r2SCAN run on Co3Pd (Pm-3m), (111) surface, 8.3 Å film finished: mean nearest-neighbour distance = 2.461 Å, z_max − z_min of the slab's atomic positions = 6.676 Å, minimum atomic pair distance r_min = 2.423 Å
r2SCAN run on Pd7InGe2 (I4/mmm, tetragonal), (100) slab, 4.0 Å film finished: specific surface energy = 1.40 J/m²